Calculated properties

- wet-etch step in which H3PO4 in water breaks the Si-N bond of the SiCN cluster model Si(CH3)(OH)2-NHSiH3, with 3 extra explicit water molecules and 1 M etchant, via an associative route: PBE0-D3(BJ)/SMD//B3LYP-D4 (remark: this method missed its lab check) relative Gibbs energy of the pre-reactive complex (25 °C, separated reactants as zero) 9.9 kJ/mol, Gibbs free energy of the first transition state (Si-O bond formation) relative to the separated reactants at 25 °C 42.3 kJ/mol, Gibbs free energy of the intermediate (adduct) relative to the separated reactants at 25 °C 7.2 kJ/mol, free energy of the second transition state (Si–N bond breaking) relative to the isolated reactants at 25 °C 9.9 kJ/mol, relative Gibbs energy of the post-reaction complex (25 °C, separated reactants as zero) -41.4 kJ/mol
- cleavage of the SiF-Si backbond by OH⁻ in water at a corner of the H-capped Si10 cage model of Si(111), with 3 extra explicit water molecules and 1 M etchant, via an associative route: r²SCAN-D4/SMD//B3LYP-D4 (remark: this method missed its lab check) relative Gibbs energy of the pre-reactive complex (25 °C, separated reactants as zero) 29.7 kJ/mol, Gibbs free energy of the first transition state (Si-O bond formation) relative to the separated reactants at 25 °C 45.8 kJ/mol, ΔG for forming the first intermediate, an adduct, from the separate reactants at 25 °C -14.5 kJ/mol, ΔG of the second intermediate vs. separated reactants (bond broken, new group bound to the center, 25 °C) 4.2 kJ/mol, Gibbs free energy of TS3 (H transfer) relative to the separated reactants at 25 °C 4.5 kJ/mol, relative Gibbs energy of the post-reaction complex (25 °C, separated reactants as zero) -83.4 kJ/mol
- the aqueous cleavage of the Si-O bond of SiF3-OB(OH)3⁻ (a cluster model of borosilicate glass) by water (helped by H3PO4), 3 further explicit waters, etchant at 1 mol/L, associative path: PBE0-D3(BJ)/SMD//B3LYP-D4 (remark: this method missed its lab check) relative Gibbs energy of the pre-reactive complex (25 °C, separated reactants as zero) -5.7 kJ/mol, Gibbs free energy of the first transition state (Si-O bond formation) relative to the separated reactants at 25 °C 19.7 kJ/mol, ΔG for forming the first intermediate, an adduct, from the separate reactants at 25 °C 6.9 kJ/mol, ΔG of TS2 vs. separated reactants (H transfer, 25 °C) 17.5 kJ/mol, Gibbs free energy of the second intermediate (adduct) relative to the separated reactants at 25 °C -1.0 kJ/mol, Gibbs free energy of TS3 (H transfer) relative to the separated reactants at 25 °C 5.7 kJ/mol
- water attack on cluster-modeled SiBN (B(OH)2-NHSiH3) with B-N bond rupture in aqueous solution, associative mechanism, in pure water, 3 extra water molecules treated explicitly: r²SCAN-D4/SMD//B3LYP-D4 (remark: this method missed its lab check) relative Gibbs energy of the pre-reactive complex (25 °C, separated reactants as zero) 10.3 kJ/mol, ΔG for forming the first intermediate, an adduct, from the separate reactants at 25 °C 59.4 kJ/mol, relative Gibbs energy of TS2 (3 H transfers, 25 °C, separated reactants = 0) 64.1 kJ/mol, Gibbs free energy of the second intermediate (adduct) relative to the separated reactants at 25 °C 18.7 kJ/mol, ΔG‡ for B-N bond cleavage via TS3 measured from the separated reactants at 25 °C 25.4 kJ/mol, relative Gibbs energy of the post-reaction complex (25 °C, separated reactants as zero) -9.7 kJ/mol
- water attack on cluster-modeled SiGe (GeH(SiH3)F-SiH3) with Ge-Si bond rupture in aqueous solution, associative mechanism, in pure water, 3 extra water molecules treated explicitly: ωB97M-V/C-PCM//B3LYP-D4 (remark: this method missed its lab check) relative Gibbs energy of the pre-reactive complex (25 °C, separated reactants as zero) 16.5 kJ/mol, ΔG for forming the first intermediate, an adduct, from the separate reactants at 25 °C 12.4 kJ/mol, Gibbs free energy of TS2 (Ge–Si bond cleavage with H transfer) relative to the separated reactants at 25 °C 177.4 kJ/mol, ΔG of the second intermediate vs. separated reactants (bond broken, new group bound to the center, 25 °C) 171.5 kJ/mol, ΔG‡ of TS3 (step with 2 H transfers) with respect to the separated reactants at 25 °C 169.7 kJ/mol, relative Gibbs energy of the post-reaction complex (25 °C, separated reactants as zero) 0.2 kJ/mol
- wet-etch step in which H3PO4 in water breaks the Ga-N bond of the GaN cluster model GaCl2(H2O)-NH2, plus 3 explicit H2O, etchant conc. 1 M, route beginning with attachment of the incoming group to the metal: r²SCAN-D4/SMD//B3LYP-D4 (remark: this method missed its lab check; includes the metal's uptake of water; the metal may hold too few waters) relative Gibbs energy of the pre-reactive complex (25 °C, separated reactants as zero) 12.6 kJ/mol, intermediate free energy referenced to the free reactants (bond not yet broken, entering group other than water bonded to the metal, 25 °C) -12.5 kJ/mol, free energy of the second transition state (Ga–N bond breaking) relative to the isolated reactants at 25 °C 43.4 kJ/mol, relative Gibbs energy of the post-reaction complex (25 °C, separated reactants as zero) -23.8 kJ/mol
- Si–O cleavage reaction of Si(OH)3-OH with NH2O⁻ (solvent: water), with 3 extra explicit water molecules and 1 M etchant, via an associative route: ωB97M-V/SMD//B3LYP-D4 (remark: this method missed its lab check) relative Gibbs energy of the pre-reactive complex (25 °C, separated reactants as zero) -29.9 kJ/mol, Gibbs free energy of the first transition state (Si-O bond formation) relative to the separated reactants at 25 °C 14.6 kJ/mol, Gibbs free energy of the intermediate (adduct) relative to the separated reactants at 25 °C 3.7 kJ/mol, free energy of the second transition state (Si–O bond breaking) relative to the isolated reactants at 25 °C 40.3 kJ/mol, relative Gibbs energy of the post-reaction complex (25 °C, separated reactants as zero) -9.1 kJ/mol
- aqueous cleavage of the Al-N bond of [Al(OH)3-NH2]⁻ (a cluster model of AlN in an alkali) by water, hydrolysis in pure water, 3 additional explicit water molecules: r²SCAN-D4/SMD//B3LYP-D4 (remark: this method missed its lab check; includes the metal's uptake of water; the metal may hold too few waters) relative Gibbs energy of the pre-reactive complex (25 °C, separated reactants as zero) -62.3 kJ/mol, free energy barrier to Al–N bond breaking measured from the isolated reactants at 25 °C -52.9 kJ/mol, relative Gibbs energy of the post-reaction complex (25 °C, separated reactants as zero) -75.4 kJ/mol